Calculated properties

| Formula | Space group | System | Method | Remark | Result |
|---|---|---|---|---|---|
| amorphous In-Ga mixed oxide with a molar In-to-Ga ratio of 2:1 | - | Ga atom (bonded to 4 O at 1.83 to 1.90 Å), pristine structure from quench run 1 | r2SCAN with semicore states | such values missed their lab check; a learned potential made the glass | C_Q (e²qQ/h) of ⁷¹Ga -16.5 MHz |
| clean Pt(111) | - | reaction Ru(C6H6)(chd) → C12H13Ru* + H* (by C-H scission; Ru(C6H6)(chd) = (benzene)(1,3-cyclohexadiene)ruthenium), 1.07 nm² supercell | rev-vdW-DF2//r2SCAN+rVV10 | r2SCAN+rVV10 missed its lab check on barriers; a lower, reacted state exists; its electronic state is in doubt; the saddle may be that of another motion | activation energy E_a referenced to the adsorbed state 0.56 eV |
| bond-breaking step that turns adsorbed CH3O into adsorbed HCHO plus hydrogen adatom on Ni/Si-terminated NiSi(111) | - | - | optB88-vdW//rev-vdW-DF2 | the same calculation in rev-vdW-DF2 missed its lab check | forward activation barrier from the adsorbed reactant 1.66 eV |
| otherwise clean Si(001)-(2×1) with one subsurface C atom directly below the reaction site | - | reaction GeH3* → GeH2* + H* (decomposition of an adsorbed fragment; the group's H moves to a surface Si atom that is three or more bonds from its site, and its Ge atom bonds to a surface Si atom that is two bonds from its site) at the two atoms of one dimer (Si-GeH3 and Si-H), 2.36 nm² surface cell | r2SCAN+rVV10 | this method missed its lab check on barriers; other bonds change too | activation energy 0.70 eV; energy barrier of the reverse step 2.31 eV |
| bare hexagonal La2O3(0001) | - | reaction La* + Al(CH3)3(g) → [1 Al in La's place]* + La(CH3)3(g) at a top La atom (originally bonded to 6 O), 1.20 nm² cell | ωB97M-V//r2SCAN+rVV10 | not checked against measurements | ΔE_conv 4.20 eV |
| CaGe2Rh2 | I4/mmm | - | PBEsol | not checked against measurements | Sharvin conductance per unit area through the (001) plane 0.506 ×10¹⁵ S/m²; Sharvin conductance per unit area through the (100) plane 0.377 ×10¹⁵ S/m²; Sharvin conductance per unit area through the (110) plane 0.375 ×10¹⁵ S/m²; Sharvin conductance per unit area through the (101) plane 0.400 ×10¹⁵ S/m²; Sharvin conductance per unit area through the (111) plane 0.384 ×10¹⁵ S/m²; ballistic conductance per area, mean over all planes 0.419 ×10¹⁵ S/m² |
| Si(111), with one H on each top Si atom | - | etch step (*Si)GeCl3 + Cl(g) → *Si• + GeCl4(g) (Cl• breaking the last Ge-Si back bond, from the Ge side), 1.15 nm² cell | HSE06-D3(BJ)//r2SCAN+rVV10 with a CCSD(T) cluster correction | this method missed its lab check on barriers; its electronic state is in doubt; semilocal DFT tends to lower or remove radicals' barriers; the saddle covers only a later part of the step | overall activation barrier including product desorption (maximum energy increase from any state to a subsequent one) 0.44 eV |
| wurtzite AlN with Ca on 8.33% of the cation sites and Ta on 4.17% of the cation sites | - | stress-free, one quasi-random Al42Ca4Ta2N48 cell | r2SCAN+rVV10 | - | mean Bader charge on Al atoms 2.49 e; mean Bader charge on Ca atoms 1.43 e; mean Bader charge on Ta atoms 2.50 e; mean Bader charge on N atoms -2.41 e |
| amorphous phase of Si4O5N2 | - | reaction Si-N + HF → Si-F + H-N of one molecule with one Si-N bond, one site chosen for a low-lying product: 1.84 Å bond, attacked Si with 3 O and 1 N neighbors, leaving N with 3 Si neighbors, angles to the bond 110° and 142° | transition-state theory on r2SCAN+rVV10 | not checked against measurements; a learned potential made the glass; rough, as the saddle's unstable mode wasn't resolved; no tunnelling or back reaction | common logarithm of the preexponential factor A in s⁻¹ (T = 25 °C, zero-point contribution included) 13.4; log10 rate coefficient (s⁻¹, molecule already at the bond, 400 °C) 10.6; reaction rate per bond at 400 °C in equilibrium with a gas reservoir at 1 bar (log10 of the value in s⁻¹) 4.0; common logarithm of the preexponential factor A in s⁻¹ (T = 400 °C, zero-point contribution included) 13.1; log10 rate coefficient (s⁻¹, molecule already at the bond, 900 °C) 11.5; reaction rate per bond at 900 °C in equilibrium with a gas reservoir at 1 bar (log10 of the value in s⁻¹) 4.7 |
| product complex of the vapor-phase ligand redistribution MoOF4 + AlCl3 → MoOClF3 + AlCl2F | - | singlet spin state | r2SCAN-D4//ωB97X-D3(BJ) (ωB97X-V for some structures) | not checked against measurements | H(298 K) − ΣH(free reactants, 298 K) -134.0 kJ/mol |
| Mo growth on Mo(110) by thermal ALD, half-cycle A: Mo(C6H6)(CO)3, half-cycle B: H2O2 | - | doses: 10 Pa for 2 s then 100 Pa for 10 s, with 5 s purges | a mean-field microkinetic model on rev-vdW-DF2 (worse than guessing on published processes) | this model missed its lab check; the model has no sink for the precursor's carbon, so any that stays limits growth; saturation is unsure, as dense layers rebuild the surface; unlimited, CVD-like growth from an endless supply of gas, with solid C favoured; the precursor alone deposits more if its residues can form a compound | net Mo GPC at 400 °C 71 atoms/nm² |
| amorphous In-Ga-Zn oxide (In:Ga:Zn = 1:1:2) | - | O atom (neighbours Ga at 1.89 Å (which has 4 O), Zn at 1.97 Å (4 O), Zn at 2.01 Å (4 O), Zn at 2.04 Å (4 O); 2.21 Å from the defect) at an O vacancy (charge +2; the missing O was bonded to 2 Ga and 1 Zn; nearest metals Ga at 1.7 Å, Zn at 1.9 Å, Ga at 1.9 Å, Zn at 3.3 Å and In at 3.3 Å), 1 eV broadening, energy scale calibrated to ZnO's measured peak | r2SCAN with a full core hole | such values missed their lab check; a learned potential made the glass; the structure isn't a minimum in HSE06; includes a lasting rearrangement of the glass | O K-edge XANES onset energy at σ = 0.25 Mb 532.76 eV; center of mass of the O K-edge XAS spectrum between 528 and 548 eV 538.58 eV; energy of the 1st of 2 peaks in the oxygen K-edge X-ray absorption spectrum 535.4 eV; O K-edge photoabsorption peak location (no. 2 of 2) 546.1 eV |
| alpha-quartz silicon dioxide | - | interstitial N atom (N_i), charge -2, spin 1/2, about C1 symmetry, nucleus: Si with 4 O at 1.68 to 1.76 Å and 1 N at 1.73 Å, 1.73 Å from the atom with the most spin | DD-PBE0 on HSE06 geometries | this charge is never the stable one; the isotropic part lacks core polarization | ²⁹Si a_iso 39.2 MHz; anisotropic ²⁹Si hyperfine constant b (A∥ = a + 2b) -3.94 MHz |
| [Ta(C2O4)(OH)4]⁻ in aqueous solution | - | distorted octahedral, singlet, ligand bound by 2 carboxyl O; ligand, in any protonation state: oxalate | ωB97M-V/SMD//B3LYP-D4 with no outer waters | - | highest occupied molecular orbital (HOMO) energy -10.064 eV; LUMO energy (may be a diffuse state) 0.739 eV; Gibbs energy of solvation in a continuum solvent -276.5 kJ/mol; dipole moment (origin at the center of mass) 9.68 D |
| RuAl | Pm-3m | Zr on Ru's site at the top of the slip by [001] on (110) | r2SCAN | this method probably overstates the magnetism | zirconium Bader net charge at the nearest site to the fault plane 1.38 e; shortest interatomic distance from Zr at the site adjacent to the fault plane (closest site) 2.619 Å; QTAIM charge of Zr at a site remote from the fault 1.33 e; nearest-neighbor distance of Zr far from the fault 2.791 Å |
| aqueous species Ga(C7H3NO4)(H2O)3⁺ | - | octahedral, singlet, ligand bound by 2 carboxyl O and 1 ring N; ligand, in any protonation state: dipicolinate | ωB97M-V/SMD//B3LYP-D4 with no outer waters | - | highest occupied molecular orbital (HOMO) energy -10.423 eV; LUMO energy (may be a diffuse state) -0.214 eV; Gibbs energy of solvation in a continuum solvent -441.6 kJ/mol; dipole moment (origin at the center of mass) 11.41 D |